Calculated properties

ZrCrSi (Pnma) was studied in r²SCAN, where its density of electronic states at εF equals 0.58 per eV per atom.
B2CaRh2 (#70) was studied in r²SCAN, where its mean Bader basin volume V_Bader of Ca equals 13.2 Å3, its mean Bader basin volume V_Bader of Rh equals 19.0 Å3 and its mean Bader basin volume V_Bader of B equals 10.3 Å3.
Ba8Pt3Cu (R-3m) was studied in r2SCAN+rVV10, where its reflectance at 450 nm equals 20 %, its reflectance at 550 nm equals 48 %, its reflectance at 633 nm equals 49 % and its reflectance at 650 nm equals 51 %.
B3V (#12) was studied in r²SCAN, where its elastic stiffness C11 equals 684 GPa, its elastic stiffness C12 equals 99.3 GPa, its elastic stiffness C13 equals 169 GPa, its elastic stiffness C22 equals 581 GPa, its elastic stiffness C23 equals 119 GPa and its elastic stiffness C33 equals 481 GPa.
LiGeSbO5 (C2/c) was studied in r²SCAN, where its mean Bader effective charge QB of Li equals 0.93 e, its mean Bader effective charge QB of Ge equals 2.50 e, its mean Bader effective charge QB of Sb equals 3.15 e and its mean Bader effective charge QB of O equals -1.32 e.
BaSrPdAl (R3m) was studied in r2SCAN+rVV10, where its magnetization M equals 0.15 μ_B/atom.
Within r²SCAN, La2Ni4InSi3 (P-4m2) is found to have a mean Bader basin volume V_Bader of La of 20.2 Å3, a mean Bader basin volume V_Bader of Ni of 15.1 Å3, a mean Bader basin volume V_Bader of In of 18.3 Å3 and a mean Bader basin volume V_Bader of Si of 17.2 Å3.
Al2Au4ScY (#166) was studied in r²SCAN, where its elastic stiffness C11 equals 176 GPa, its elastic stiffness C12 equals 98.5 GPa, its elastic stiffness C13 equals 95.5 GPa, its elastic stiffness C33 equals 98.2 GPa, its elastic stiffness C44 equals 39.0 GPa and its elastic stiffness C14 equals -17.5 GPa.
Cu3InSe4Ti (#11) was studied in HSE, where its theoretical Eg^dir equals 2.18 eV and its theoretical band gap with SOC equals 1.83 eV.
Sr3Zn4Ge4 (Immm) was studied in r²SCAN, where its volume-normalized absorption cross section of a small nanosphere in water (400–700 nm) equals 9.7 μm²/μm³ and its volume-normalized absorption cross section of a small nanosphere in water (700–1350 nm) equals 3.5 μm²/μm³.
EuFeOSe (Cmc21) was studied in r2SCAN shifted to the HSE06 gap, where its n (E ∥ a, λ = 589 nm) equals 3.98, its refractive index nb at 589 nm equals 3.49 and its n (E ∥ c, λ = 589 nm) equals 3.46.
CuLa5Ni4O20Sr5 (#1) was studied in r2SCAN+U, where its Fermi-level DOS projected onto Sr 4d orbitals (per eV per Sr atom) equals 0.001, its Fermi-level DOS projected onto La 5d orbitals (per eV per La atom) equals 0.002, its Fermi-level DOS projected onto La 4f orbitals (per eV per La atom) equals 0.001, its Fermi-level DOS projected onto Cu 3d orbitals (per eV per Cu atom) equals 0.033, its Fermi-level DOS projected onto Ni 3d orbitals (per eV per Ni atom) equals 0.033 and its Fermi-level DOS projected onto O 2p orbitals (per eV per O atom) equals 0.017.
Al2Hf3 (#136) was studied in r²SCAN, where its Hf 5d orbital occupancy per atom equals 3.1, its hafnium 5d band centre (filled states only, Fermi level at zero) equals -1.49 eV, its Al 3p orbital occupancy per atom equals 2.4 and its aluminum 3p band centre (filled states only, Fermi level at zero) equals -2.58 eV.
Within r2SCAN + spin-orbit coupling, C8H5F (P21) is found to have a band gap Eg including spin-orbit coupling (r2SCAN) of 3.67 eV.
CaFSbTe2 (#129) was studied in r2SCAN+rVV10, where its Vzz at the Ca nucleus equals 1.89 ×10²¹ V/m², its η of the EFG at Ca equals 0.00, its magnitude of the Ca quadrupole coupling constant equals 1.86 MHz, its frequency of the uppermost Ca NQR line equals 0.399 MHz, its Vzz at the F nucleus equals -1.52 ×10²¹ V/m² and its η of the EFG at F equals 0.00.
Within r2SCAN+U, MgO9V4 (#85) is found to have a Vzz at the Mg nucleus of 0.72 ×10²¹ V/m², a η of the EFG at Mg of 0.00, a magnitude of the Mg quadrupole coupling constant of 3.45 MHz, a frequency of the uppermost Mg NQR line of 1.04 MHz, a Vzz at the V nucleus of 6.88 ×10²¹ V/m² and a η of the EFG at V of 0.50.
Within r²SCAN, CuNi5Zn3 (#189) is found to have a real relative permittivity (n² − k²) at 633 nm of -9.5 and an Im(ε) at 633 nm of 16.
AsGe2Pd8 (#12) was studied in r²SCAN, where its mean Bader effective charge QB of Pd equals -0.15 e, its mean Bader effective charge QB of Ge equals 0.52 e and its mean Bader effective charge QB of As equals 0.16 e.
Within r2SCAN+U, CaMgNiF6 (P-31c) is found to have a local magnetic moment on Ni of 1.75 μ_B and a local magnetic moment on F of 0.03 μ_B.
Within r2SCAN+U, Co2O15P5 (#13) is found to have a magnetization M of 0.00 μ_B/atom.
Within r2SCAN+U, CuSO4 (copper sulfate) (#112) is found to have a theoretical Eg^dir of 1.74 eV.
InLi6Tl3 (#11) was studied in r²SCAN, where its CIE L* equals 93, its color coordinate a* equals -1, its CIELAB b* equals -1 and its chroma in the CIE L*a*b* colour space equals 1.
La2Fe5C4 (Fmmm) was studied in r²SCAN, where its mean Bader basin volume V_Bader of La equals 18.4 Å3, its mean Bader basin volume V_Bader of Fe equals 10.1 Å3 and its mean Bader basin volume V_Bader of C equals 10.5 Å3.
Within r²SCAN, Al5Cu5Y2 (#47) is found to have a B0 of 111 GPa.
Within r2SCAN+rVV10, CaLa4P5 (Immm) is found to have an ε″ (interband, 3 eV) of 5.4 and an ε″ (interband, 5 eV) of 6.9.
Within r²SCAN, ScHfW4 (F-43m) is found to have a Vzz at the Sc nucleus of 0.00 ×10²¹ V/m², a Vzz at the Hf nucleus of 0.00 ×10²¹ V/m², a Vzz at the W nucleus of -13.9 ×10²¹ V/m² and a η of the EFG at W of 0.00.
Within r2SCAN+rVV10 shifted to the HSE06 gap, CdS (cadmium sulfide) (#223) is found to have a direct contribution to the absorption coefficient at 589 nm of 0.00 per μm and an ideal PCE at 0.5 μm absorber thickness (direct transitions only) of 15.2 %.
Within r2SCAN+rVV10, F2I4Rb2Ti (#12) is found to have a ΔEf of -1.99 eV per atom.
Cl6GaKTh (#163) was studied in r2SCAN+rVV10, where its mh* (ab plane) equals 1.1 mₑ and its m*h,∥c equals 1.1 mₑ.
NiRh3Y2 (#194) was studied in r²SCAN, where its first-neighbor distance r(Ni–Rh) equals 2.58 angstrom and its first-neighbor distance r(Y–Rh) equals 3.02 angstrom.
AgNpSrTe3 (#11) was studied in r2SCAN+rVV10, where its magnitude of the Np spin magnetic moment with spin-orbit coupling equals 3.69 μ_B and its total spin moment M_spin with spin–orbit coupling (SOC) equals 3.88 μB per formula unit.
NaUO2Br2 (Amm2) was studied in r2SCAN+U, where its first-neighbor distance r(U–O) equals 2.07 angstrom, its first-neighbor distance r(U–Br) equals 2.84 angstrom and its first-neighbor distance r(Na–Br) equals 2.93 angstrom.